crystal & space group & case & functional & remark & result \\
\hline
amorphous SiO2 with 4.1 OH per nm² & - & reaction O-[C6H15Si]* + HfCp(NMe2)3 → O-Hf(C5H5)(NMe2)2* + [C6H15Si]NMe2 (HfCp(NMe2)3 = (cyclopentadienyl)tris(dimethylamido)hafnium) at a full inhibitor layer of butyl(dimethylamino)dimethylsilane (bound by SiMe2(nBu)(NMe2) + H* → SiC6H15* + C2H7N; 2.1 per nm²), less one molecule per cell,, 1.45 nm² cell, gas at 10 Pa & transition-state theory on optB88-vdW//r2SCAN+rVV10 & not checked against measurements; from a constrained structure, not a true saddle; one patch of a glass that a learned potential made; the slab has a lower form; with estimated vibrations & log10 of the rate constant of the reaction from the adsorbed state in s⁻¹ (250 °C) -6.6 \\
CoSi$_{2}$ & Fm-3m, No. 225 & free-standing 0.61 nm thick (111) film, 6-atomic-layer slab, Si-terminated on both sides, unrelaxed spacing of 0.77 Å to the subsurface Co layer, ordered N adlayer of 8.2 atoms/nm² on the top surface & r²SCAN & not checked against measurements; the adsorbed layer is unstable against desorbing as molecules & adsorption energy per N atom (against ½ N2, negative if bound, without zero-point energy) 1.35 eV \\
InGaZnO4 & P2/m & vacancy of O next to interstitial H, Ga and Zn ordered in rows, charge +1, Cs symmetry, local vibrational mode: the highest of 3, mainly a stretch of Ga-H & PBEsol at r2SCAN's lattice & - & harmonic wavenumber (84-site cell, one k-point) 1076 cm-1 \\
polar orthorhombic (Pca21) Hf0.5Zr0.5O2 with Dy on 6.25% of the cation sites and compensating vacancies on 1.56% of the O sites & - & stress-free, one quasi-random Hf15Zr15Dy2O63 cell, single domain, axis 1 the long one and 3 along the polarization as counted from fluorite & r²SCAN & not checked against measurements & piezoelectric constant d33 -1.7 pm/V; piezoelectric constant d31 -2.9 pm/V; piezoelectric constant d32 -2.5 pm/V; piezoelectric constant d15 -3.2 pm/V; piezoelectric constant d24 7.6 pm/V; piezoelectric constant d33,f of a clamped film (along c) -3.40 pm/V \\